Simulation summary

Calculations on cubic Li₂S (111) grown on trigonal Ge₂As₂Te₅ (0001) with r2SCAN+rVV10 yield a work of separation of 0.301 J/m², a shortest distance across of 3.43 Å and an interface dipole of -0.498 eV. Calculations on fluorite CaF₂ (111) grown on monoclinic Sc₂Si₂O₇ (110) with r2SCAN+rVV10 yield a work of separation of 1.07 J/m², a shortest distance across of 2.06 Å and an interface dipole of -0.768 eV. Calculations on cubic SrS (100) grown on cubic PbS (100), fit 2 with r2SCAN+rVV10 yield a work of separation of 0.439 J/m², a shortest distance across of 3.01 Å and an interface dipole of -0.579 eV. With r2SCAN+rVV10, we obtain for cubic Ca (111) grown on trigonal Sb₂Te (0001) a work of separation of 3.97 J/m², a shortest distance across of 2.96 Å and a contact potential of -1.16 eV.